Calculated properties

cubic Sn4BiSb3 [Pm-3m], 121Sb Mössbauer effect by r2SCAN+rVV10 => δIS (Sb, rel. to InSb) -1.43 mm/s, Sb Mössbauer quadrupole coupling constant e²qQ 0.46 mm/s, zz component of the Sb electric-field-gradient tensor in its principal axis system -1.05 ×10²¹ V/m², asymmetry parameter η of the Sb EFG tensor 0.00
orthorhombic LaMnFeO5 [Pbam] by r2SCAN+U => on-site magnetic moment m_Mn -2.55 Bohr magnetons, on-site magnetic moment m_Fe 3.88 Bohr magnetons